Computed values

single Na adatom on clean TaC(100) / r²SCAN+rVV10 / distance to the closest C atom at the energetically most favorable site: 2.46 angstrom / z_ad − z_top(clean) at the lowest-energy site: 2.49 angstrom / Bader charge q in the most favorable site: 0.75 e / absolute Hirshfeld spin moment of the adatom at its most stable site: 0.00 μB